At the HSE06 level, a vanadium dopant on a tantalum site in wolframite-type gallium tantalate (remark: further charges may be stable) shows a ZPL (h⁺ capture at q = -1) of 2.65 eV, a dFC (hole capture, initial charge state -1) of 1.11 eV, a ⟨ħω⟩ (h⁺ capture, initial q = -1) of 74 meV, a lower-bound Huang-Rhys factor for capture of a hole by the defect with charge -1 of 15.0, a classical activation energy for non-radiative capture of a hole by the defect with charge -1 of 0.53 eV and an emission peak energy for radiative hole capture in charge state -1 of 1.54 eV. According to r²SCAN+U, the (010) surface of monoclinic VZrO₄ (C2/m, #12) (terminated by VZrO4 over VZrO4) has a filled surface-state level above Ev of 0.26 eV and a half the trace of the surface stress tensor (tensile positive) of 1.9 N/m. According to HSE06, the (101̄0) surface of trigonal Zn₂SrBaO₂Se₂ (P3m1, #156) (terminated by half a layer of Zn₂O₂ over SrSe, from the bulk band edges) has an electron affinity (EA) of 2.18 eV. According to r²SCAN+rVV10, Gd2GeAt2 (P-3m1) has an ionisation energy of the monolayer of 4.63 eV, a χ (monolayer) of 4.20 eV, a monolayer thickness excluding van der Waals radii of 7.39 Å, a layer strain upon isolation from the bulk of 0.0 %, an interlayer spacing in the crystal of 10.91 Å and a shortest distance between atoms in adjacent layers of 4.30 Å. At the r²SCAN level, the (111̄) surface of alpha-strontium germanate (terminated by O over GeO, O and 2 Sr) shows a surface energy per unit area of 0.75 J/m2. According to r²SCAN, the (10-10) surface of Sc6NiTe2 (P-62m) (ending in Sc over Te) has a work function of 3.36 eV. At the r²SCAN level, the (0001) surface of ScAgGe (P-62m) (ending in Sc3Ge over Ag3Ge2) shows a work function of 3.85 eV. At the HSE06 level, a random mixed crystal of GeS₀.₁₀₄Se₀.₈₉₆ (Pnma, #62) shows a calculated fundamental gap including spin–orbit effects of 1.38 eV and a calculated Eg bowing factor of -0.04 eV. At the HSE06 level, the (001) surface of triclinic AlCuCOCl₄ (P1̄, #2) (terminated by Cl over Cl and CuAlCO, from the bulk band edges) shows a VBM depth below vacuum of 8.60 eV. According to r²SCAN with HSE06 band edges, a vacant oxygen site (VO) in rhombohedral HfBi₂CaO₆ (R3, #146) (9b (0.03 0.75 0.61), allowed μi giving the lowest defect E_form) (remark: further charges may be stable) has a charge-state +2 formation energy (EF at the VB maximum) of -2.93 eV, a charge-state +1 formation energy (EF at the VB maximum) of -0.17 eV and a charge-state 0 formation energy (EF at the VB maximum) of 2.29 eV. At the r²SCAN level, a neutral vacant chromium site (VCr) in triclinic CrSr₂N₃ (P1̄, #2) (Cr-rich conditions) shows an energy of formation with atoms fixed at their unrelaxed positions of 9.63 eV and a change in total magnetic moment of 2 μ_B. At the r²SCAN level, the (001) surface of chalcopyrite ZnGeP2 (I-42d) (ending in half a plane of P over ZnGe) shows a surface relaxation Δz of the outer P atoms (relative to the slab center, outward positive) of 0.06 Å.